Calculated properties

crystal, system, functional, remark, average change in oxygen 1s binding energy from its perfect-crystal value for 6 atoms 2.0 Å from the defect center (initial-state approximation) [eV]
cubic yttrium(III) oxide, "substitutional Sb on the Y site, charge +2, on the Y site with 6 O at 2.28 Å", r²SCAN, such values missed their lab check, 1.36